First-principles data

MgHg3Zn2S2Se4 (No. 1) by r²SCAN+D4 => harmonic mean of the directional hole effective masses 0.220 m0, ΔE_mix vs. Imm2 Mg2ZnSSe2 and Imm2 Hg2ZnSSe2 2.367 meV per atom
TaNb3CN3 (No. 156) by PBEsol => V/N 13.0 Å3/atom